Calculated properties

BaPtGe₂As [No. 107] by r2SCAN => density 8.39 g/cc, ΔE vs. competing phases 10 meV atom⁻¹, crystal binding energy relative to isolated atoms 4.41 eV atom⁻¹, Fermi-level density of states 0.22 per eV per atom
LuCoSi [P63mc] by r2SCAN => density 8.90 g/cc, crystal binding energy relative to isolated atoms 5.16 eV atom⁻¹, Fermi-level density of states 0.58 per eV per atom
Mg₂Ni₃O₈ [No. 12], spin polarization neglected by r2SCAN+U => density 4.68 g/cc
Li₄SiS₄ [No. 15] by r2SCAN => density 1.99 g/cc, ΔE vs. competing phases 59 meV atom⁻¹, crystal binding energy relative to isolated atoms 3.82 eV atom⁻¹; vs experiment: Li4SiS4 (orthorhombic, Pnma): density 1.864 g/cm³ (calculated from X-ray cell)